compound; space group; system; expt.; theory; result
BeZrO3; R-3c; temperature: 300; -; Boltzmann equation in r²SCAN; "mean lattice thermal conductivity at 300 K by the Boltzmann equation in r2SCAN 13.74 W/(m K); lattice thermal conductivity in r2SCAN at 300 K in the worst direction 13.5 W/(m K); ratio of the best direction's lattice thermal conductivity to the worst's at 300 K by the Boltzmann equation in r2SCAN 1.03; mean width of the phonons, as a share of their frequency, at 300 K by the Boltzmann equation in r2SCAN 1.49 %; share of the lattice thermal conductivity that is tunnelling between modes at 300 K by the Boltzmann equation in r2SCAN 2.78 %"
AgCuMgGeTe4; I-4, no. 82; -; -; hybrid DFT (HSE06); theoretical least direct gap 1.08 eV
SiSe2; I-42d, no. 122; -; SiSe2 (phase not stated): formation enthalpy = -177.6 kJ/mol (single crystal, 298.15 K, fluorine combustion calorimetry); r²SCAN+rVV10; formation energy -0.50 eV per atom
CaRhIr; P4122; (210) surface; -; DFT (r2SCAN); work function 3.61 eV